First-principles data

Within r²SCAN, tetragonal MnPdPt$_{2}$ [P4/mmm] is found to have an optical dielectric constant (real part, 633 nm) of -3.4 and an ε″(633 nm) of 22.

Sc2Pt2Al3Si [Cm] was studied in r²SCAN, where its optical dielectric constant (real part, 633 nm) equals 1.3 and its ε″(633 nm) equals 22.

orthorhombic CaAg$_{7}$Ga$_{5}$ [Imm2] was studied in r²SCAN, where its optical dielectric constant (real part, 633 nm) equals -19 and its ε″(633 nm) equals 23.

Sr2Pt4Zn3Sn [P-4m2] was studied in r²SCAN, where its optical dielectric constant (real part, 633 nm) equals -8.7 and its ε″(633 nm) equals 15.

tetragonal ScZrPd$_{2}$ [P4/mmm] was studied in r²SCAN, where its optical dielectric constant (real part, 633 nm) equals -7.3 and its ε″(633 nm) equals 6.7.

Ga5Al3 [C2/m] was studied in r²SCAN, where its optical dielectric constant (real part, 633 nm) equals -64 and its ε″(633 nm) equals 18.

Within r²SCAN, Sr2Au7Zn [P-4m2] is found to have an optical dielectric constant (real part, 633 nm) of -9.6 and an ε″(633 nm) of 9.3.

Within r²SCAN, Gd2In [P63/mmc] is found to have an optical dielectric constant (real part, 633 nm) of -0.36 and an ε″(633 nm) of 16.

Within r²SCAN, Ni2Ge [P63/mmc] is found to have an optical dielectric constant (real part, 633 nm) of -1.1 and an ε″(633 nm) of 14.

Within r2SCAN+rVV10, orthorhombic GeS [Amm2] is found to have an optical dielectric constant (real part, 633 nm) of 20 and an ε″(633 nm) of 7.0.

tetragonal Mn$_{2}$CoAu [P4/mmm] was studied in r²SCAN, where its optical dielectric constant (real part, 633 nm) equals 2.4 and its ε″(633 nm) equals 17.

tetragonal YMnNiSi$_{2}$ [I$\bar{4}$m2] was studied in r²SCAN, where its optical dielectric constant (real part, 633 nm) equals 5.2 and its ε″(633 nm) equals 16.

monoclinic ordered Zr$_{2}$Te$_{2.5}$Se$_{0.5}$ [C2/m] was studied in r2SCAN+rVV10, where its optical dielectric constant (real part, 633 nm) equals -0.72 and its ε″(633 nm) equals 17.

cubic YbBe$_{13}$ [Fm$\bar{3}$c] was studied in r²SCAN, where its optical dielectric constant (real part, 633 nm) equals -1.1 and its ε″(633 nm) equals 21.

Within r²SCAN, LaY2ScIn4 [R-3m] is found to have an optical dielectric constant (real part, 633 nm) of -5.5 and an ε″(633 nm) of 23.

Within r²SCAN, hexagonal NbPtCu [P$\bar{6}$m2] is found to have an optical dielectric constant (real part, 633 nm) of 3.0 and an ε″(633 nm) of 19.

Within r²SCAN, orthorhombic WCrB$_{2}$ [Amm2] is found to have an optical dielectric constant (real part, 633 nm) of 1.3 and an ε″(633 nm) of 23.

tetragonal MgAgAu$_{2}$ [I$\bar{4}$m2] was studied in r²SCAN, where its optical dielectric constant (real part, 633 nm) equals -17 and its ε″(633 nm) equals 6.1.

Within r²SCAN, monoclinic Ca$_{4}$AuIn [C2/c] is found to have an optical dielectric constant (real part, 633 nm) of -10 and an ε″(633 nm) of 9.5.

Within r²SCAN, LaMgGe [P4/nmm] is found to have an optical dielectric constant (real part, 633 nm) of 17 and an ε″(633 nm) of 23.

CaPdAs [P63/mmc] was studied in r²SCAN, where its optical dielectric constant (real part, 633 nm) equals 4.7 and its ε″(633 nm) equals 9.6.

Within r²SCAN, orthorhombic LaPd$_{5}$P$_{2}$ [Immm] is found to have an optical dielectric constant (real part, 633 nm) of -0.17 and an ε″(633 nm) of 13.

rhombohedral Sc$_{4}$Pt$_{2}$Cu [R$\bar{3}$m] was studied in r²SCAN, where its optical dielectric constant (real part, 633 nm) equals -4.0 and its ε″(633 nm) equals 9.8.

orthorhombic Ag$_{5}$Al$_{3}$ [Fmm2] was studied in r²SCAN, where its optical dielectric constant (real part, 633 nm) equals -19 and its ε″(633 nm) equals 17.

orthorhombic ZrRuZn$_{2}$ [Pmmn] was studied in r²SCAN, where its optical dielectric constant (real part, 633 nm) equals 4.1 and its ε″(633 nm) equals 27.

tetragonal Mg$_{2}$Rh$_{4}$GaSi [P4/mmm] was studied in r²SCAN, where its optical dielectric constant (real part, 633 nm) equals 0.38 and its ε″(633 nm) equals 18.

Within r²SCAN, orthorhombic Zr$_{2}$Pt$_{4}$Al$_{3}$ [Cmce] is found to have an optical dielectric constant (real part, 633 nm) of -0.55 and an ε″(633 nm) of 20.

Within r²SCAN, cubic SrMgPt$_{4}$ [F$\bar{4}$3m] is found to have an optical dielectric constant (real part, 633 nm) of -6.5 and an ε″(633 nm) of 16.

tetragonal Sc$_{3}$TaIr$_{4}$ [I4/mmm] was studied in r²SCAN, where its optical dielectric constant (real part, 633 nm) equals -1.7 and its ε″(633 nm) equals 15.

orthorhombic La$_{6}$Ag$_{5}$Zn [Immm] was studied in r²SCAN, where its optical dielectric constant (real part, 633 nm) equals -3.6 and its ε″(633 nm) equals 13.

YNbCo4B4 [P4/mmm] was studied in r²SCAN, where its optical dielectric constant (real part, 633 nm) equals 0.57 and its ε″(633 nm) equals 19.

Within r²SCAN, orthorhombic Li$_{4}$Yb(BO$_{3}$)$_{2}$ [Pnnm] is found to have an optical dielectric constant (real part, 633 nm) of 3.0 and an ε″(633 nm) of 1.1.